{"compound": "orthorhombic Cr2TiGe6", "space_group": "C222, #21", "method": "DFT (PBE)", "magnetic moment per atom [Bohr magnetons per atom]": 0.22}